DFT results

[r²SCAN+rVV10] VAl (space group No. 8) (remark: doubtful: it includes the strain energy of another functional's geometry): formation energy = -0.23 eV per atom
[PBEsol] CsMg2Cd2As3 (space group No. 99) (remark: doubtful): average ε∞ = 10.10, direction-averaged lattice contribution to the thermal conductivity at 300 K = 1.221 W/m·K, κL (⊥ c, 300 K) = 1.635 W/m·K, c-axis lattice thermal conductivity at 300 K = 0.391 W/m·K, directionally averaged lattice thermal conductivity at 300 K without isotope scattering = 1.246 W/m·K, long-wavelength index of refraction (isotropic average) = 3.179
[r²SCAN+D3(BJ)-ATM] Bi2TlO4F (space group No. 12): formation energy = -1.38 eV per atom
[r2SCAN] dilithium peroxide (LiO) (space group No. 189): length of lattice vector a = 5.303 angstrom, unit-cell edge length c = 3.952 angstrom, crystal density = 2.374 g/cm³, avg. NN distance rNN = 1.764 angstrom, minimum first-shell coordination distance d_min of O = 1.514 angstrom, largest O–ligand distance in the first coordination shell = 1.525 angstrom [measured: LiO (P63/mmc): density = 2.31 g/cm³]